DFT results

H-Si(111) surface with each top Si atom singly terminated, etch step (*Si)3Si• + CHF3(g) → (*Si)3SiF + CHF2(g) (the dangling bond taking F from CHF3), 1.15 nm² cell by r2SCAN+rVV10 (remark: this method missed its lab check on barriers; semilocal DFT tends to lower or remove radicals' barriers) → activation barrier (from the adsorbed state) 1.14 eV, transition-state energy (relative to the separated reactants) 0.99 eV, reverse barrier (from the adsorbed products) 1.53 eV, overall barrier (largest rise from any state to a later one, desorption included) 1.14 eV
OH-covered a-SiO2 with 4.1 OH nm⁻², reaction O-H* + Si(nPr)(OMe)3 → O-Si(nPr)(OMe)2* + MeOH (first ligand exchange), 1.45 nm² cell by ωB97M-V//r2SCAN+rVV10 (remark: r2SCAN+rVV10 missed its lab check on barriers; one patch of a glass that a learned potential made) → activation barrier (from the adsorbed state) 1.48 eV, transition-state energy (relative to the separated reactants) 0.01 eV, reverse barrier (from the adsorbed products) 1.45 eV, overall barrier (largest rise from any state to a later one, desorption included) 1.48 eV